At the optB88-vdW//r2SCAN+rVV10 level, methoxo(methyl)bis(methylcyclopentadienyl)hafnium adsorbed on a full inhibitor layer of pyridine (bound by pyridine → pyridine*; 2.5 per nm²) on bare Ru(0001) surface (1.57 nm² periodic slab model) (remark: not checked against measurements) shows a molecular E<sub>ads</sub>, negative for exothermic adsorption of -1.04 eV.
According to HSE06-D3(BJ)//r2SCAN+rVV10, MoCl5 adsorbed on amorphous SiO2 with 4.1 F per nm² (1.45 nm² cell) (remark: not checked against measurements; one patch of a glass that a learned potential made; the slab has a lower form) has a molecular E<sub>ads</sub>, negative for exothermic adsorption of -0.89 eV.
According to ωB97M-V//r2SCAN+rVV10, MoO2Cl2 adsorbed on a full inhibitor layer of butyltrihydroxysilane (bound by Si(nBu)(OH)3 + NH2* → SiC4H11O3* + NH3; 3.4 per nm²) on a-Si<sub>3</sub>N<sub>4</sub> surface bearing 4.3 NH<sub>2</sub> groups and 4.3 NH groups per nm² (1.16 nm² periodic slab model) (remark: not checked against measurements; one patch of a glass that a learned potential made; the slab has a lower form) has a molecular E<sub>ads</sub>, negative for exothermic adsorption of -0.69 eV.
According to r2SCAN+rVV10, tricarbonyl(2,3-dimethylbutadiene)ruthenium adsorbed on a full inhibitor layer of 3-hexyne (bound by hexyne → C6H9* + ½ H2; 2.8 per nm²) on bare TiN(100) (1.78 nm² cell) (remark: not checked against measurements; its electronic state is in doubt) has a molecular E<sub>ads</sub>, negative for exothermic adsorption of -0.66 eV.